PBE0-D3(BJ)/SMD//B3LYP-D4 gives the aqueous cleavage of the Si-N bond of Si(OH)3-N(SiH3)2 (a cluster model of silicon nitride) by F⁻ with NH4⁺ (3 further explicit waters, etchant at 1 mol/L, its parts already together, associative path) (remark: this method missed its lab check; the change with temperature is unreliable; ωB97M-V's Si-N barriers are far below those from measured etch rates) a log10 of the pseudo-first-order Eyring rate constant per bond in s⁻¹ at 80 °C and 1 mol/L preassociated etchant of 2.8. r2SCAN-D4//ωB97X-D3(BJ) predicts that the H-loss channel forming AlH(CF$_{3}$)⁻ in DEA to gaseous AlH$_{2}$(CF$_{3}$) (remark: not checked against measurements) has a 0 K thermochemical threshold energy of 1.72 eV.